DFT results

Within r2SCAN-D4//ωB97X-D3(BJ), the gas-phase dissociative ionization e⁻ + Htriaz → (CH3)2CHNNNH + iPr⁺ + 2 e⁻ (parent molecule: 1,3-diisopropyltriazene) is found to have a 0 K thermochemical threshold energy of 10.18 eV.
Within r2SCAN-D4//ωB97X-D3(BJ), the gas-phase dissociative electron attachment e⁻ + Bi(OMe) → Bi⁻ + OCH3 (remark: not checked against measurements) is found to have a 0 K thermochemical threshold energy of 0.97 eV.
Within PBE0-D3(BJ)//ωB97X-D3(BJ), the gas-phase dissociative electron attachment e⁻ + AlMe(NMe2) → Al(NMe2) + CH3⁻ (remark: not checked against measurements) is found to have a 0 K thermochemical threshold energy of 1.82 eV.
Within ωB97M-V//ωB97X-D3(BJ), the gas-phase ion-pair formation e⁻ + AlH3(PMe3) → AlH2(PMe3)⁺ + H⁻ + e⁻ (remark: not checked against measurements) is found to have a 0 K thermochemical threshold energy of 8.07 eV.
Within B2GP-PLYP-D3(BJ)//ωB97X-D3(BJ), the gas-phase dissociative electron attachment e⁻ + HNEtMe → CH2NHMe + CH3⁻ (parent molecule: ethylmethylamine) (remark: not checked against measurements) is found to have a 0 K thermochemical threshold energy of 3.39 eV.
the gas-phase dissociative electron attachment e⁻ + ScEtCl2 → ScCl2⁻ + C2H5 was studied in CCSD(T)//ωB97X-D3(BJ) (remark: not checked against measurements; spin-contaminated), where its 0 K thermochemical threshold energy equals 1.48 eV.
the gas-phase dissociative ionization e⁻ + InF3(py) → InF2(py)⁺ + F + 2 e⁻ (py: pyridine) was studied in ωB97M-V//ωB97X-D3(BJ) (remark: not checked against measurements), where its 0 K thermochemical threshold energy equals 11.68 eV.
Within PBE0-D3(BJ)//ωB97X-D3(BJ), the gas-phase dissociative ionization e⁻ + SiHFClI → SiHFCl + I⁺ + 2 e⁻ (remark: not checked against measurements) is found to have a 0 K thermochemical threshold energy of 13.58 eV.
Within B2GP-PLYP-D3(BJ)//ωB97X-D3(BJ), the gas-phase ion-pair formation e⁻ + Sn(allyl)Cl3 → SnCl3⁻ + allyl⁺ + e⁻ (remark: not checked against measurements) is found to have a 0 K thermochemical threshold energy of 6.12 eV.
Within PBE0-D3(BJ)//ωB97X-D3(BJ), the gas-phase dissociative ionization e⁻ + 2-C5F8 → CF3CCCF2CF2⁺ + F + 2 e⁻ (parent molecule: octafluoro-2-pentyne) is found to have a 0 K thermochemical threshold energy of 14.07 eV.
the dissociative (e,2e) ionization of gas-phase Ga(OH) to OH⁺ and neutral Ga was studied in CCSD(T)//ωB97X-D3(BJ) (remark: not checked against measurements), where its 0 K thermochemical threshold energy equals 17.63 eV.
Within CCSD(T)//ωB97X-D3(BJ), the gas-phase dissociative electron attachment e⁻ + SiMeF3 → SiF3⁻ + CH3 (remark: not checked against measurements) is found to have a 0 K thermochemical threshold energy of 1.99 eV.
Within r2SCAN-D4//ωB97X-D3(BJ), the gas-phase dissociative electron attachment e⁻ + Hf(MeCp)2Me(OMe) → Hf(MeCp)Me(OMe)⁻ + MeCp (remark: not checked against measurements) is found to have a 0 K thermochemical threshold energy of 3.69 eV.
the gas-phase ion-pair dissociation e⁻ + NbO2(OH) → NbO(OH)⁺ + O⁻ + e⁻ was studied in B2GP-PLYP-D3(BJ)//ωB97X-D3(BJ) (remark: not checked against measurements), where its 0 K thermochemical threshold energy equals 12.77 eV.
the gas-phase dissociative ionization e⁻ + SiH2(SiMe3) → SiH(SiMe3) + H⁺ + 2 e⁻ was studied in PBE0-D3(BJ)//ωB97X-D3(BJ) (remark: not checked against measurements), where its 0 K thermochemical threshold energy equals 16.85 eV.
Within PBE0-D3(BJ)//ωB97X-D3(BJ), neutral loss of OH on electron ionization of gaseous SiO(OH) (products: SiO⁺ + OH + 2 e⁻) (remark: not checked against measurements) is found to have a 0 K thermochemical threshold energy of 14.11 eV.